First-principles data

Crystal  System  Method  Remark  In 3d XPS binding energy shift vs. the mean over In atoms in the defect-free film [eV]
reduced-density amorphous InGaZnO4 (ρ = 5.53 g cm⁻³)  In atom (with a share of the trapped electrons; neighbours O at 2.19, 2.20 and 2.22 Å; nearest metal In at 2.98 Å; 2.71 Å from the defect) at interstitial H (charge -1; as a hydroxyl; nearest metals Zn at 2.5 Å, Ga at 2.6 Å, In at 2.7 Å, Zn at 2.8 Å and Ga at 3.0 Å)  r²SCAN ΔSCF  not checked against measurements; a learned potential made the glass; the structure isn't a minimum in HSE06; metals trap two of the electrons, and in HSE06 such forms are almost never as stable as charge +1; includes a lasting rearrangement of the glass; without the cell's charged background, about 0.2 eV higher per unit of positive charge  0.36